First-principles data

| Compound | Space group | Case | Method | Remark | Result | observed |
|---|---|---|---|---|---|---|
| RbMgP | P4/nmm | - | DFT (PBE) | - | density 2.85 g/cm3; energy relative to competing phases -125 meV atom⁻¹; E_coh per atom 2.55 eV/atom | - |
| Ca2Mg2Pd6Pt3Al6 | R-3m, no. 166 | - | DFT (PBE) | - | formation energy per atom -0.85 eV/atom | - |
| CrSbTe | P21/c, no. 14 | - | r2SCAN+rVV10 | - | calculated E_gap 0.00 eV | - |
| LuNiAs | P63/mmc, no. 194 | - | r2SCAN meta-GGA | - | V/N 17.2 Å^3/atom | - |
| ScPd6Cu | Fm-3m, no. 225 | - | r2SCAN meta-GGA | - | density 10.36 g/cm3; E_coh per atom 4.50 eV/atom; DOS at EF 0.81 per eV per atom | - |
| Ba3(BO3)P | R3m, no. 160 | - | r2SCAN+rVV10 | - | formation energy per atom -2.48 eV/atom | - |
| RbTiI3 | P63/mmc, no. 194 | - | r2SCAN+rVV10 | - | largest atom-resolved magnetic moment 1.54 μ_B; magnetisation μ0M 0.00 T | - |
| potassium ferrite | I-42d, no. 122 | - | r2SCAN linear response, Monte Carlo | - | antiferromagnetic ordering temperature T_N from linear-response exchange parameters 985 K | KFeO2 (Pbca): Néel temperature = 983 K |
| spinel vanadium ferrite | - | - | r2SCAN meta-GGA | - | total magnetic moment per atom 1.00 μB per atom | saturation moment per atom = 0.103 μB (spinel, 4.2 K, at 11 kG, vibrating coil magnetometer) |
| K2FeIO6 | R-3m, no. 166 | transition: Néel | r2SCAN linear response, Monte Carlo | - | antiferromagnetic ordering temperature T_N from linear-response exchange parameters 68 K | - |
| B2 NdZn | - | - | r2SCAN meta-GGA | 4f moments left out | total magnetic moment per atom 0.00 μB per atom | - |
| La2Fe13Si4 | R3m | - | DFT (PBE) | - | density 7.20 g/cm3; energy relative to competing phases 72 meV atom⁻¹; E_coh per atom 5.01 eV/atom; DOS at EF 0.77 per eV per atom | - |
| Eu2Ir5P2 | R-3m, no. 166 | - | r2SCAN meta-GGA | - | total magnetic moment per atom 1.48 μB per atom | - |
| LaReSi | P4/nmm, no. 129 | spin-restricted | DFT (PBE) | - | formation energy per atom -0.41 eV/atom | - |
| InZr2F9 | P-3m1, no. 164 | - | DFT (PBE) | - | formation energy per atom -3.38 eV/atom | - |
| barium pyrosulfate | P2/c, no. 13 | - | DD-r2SCANH with spin-orbit coupling | - | smallest vertical gap relative to the band gap Eg, both from DD-r2SCANH 0.09 eV | - |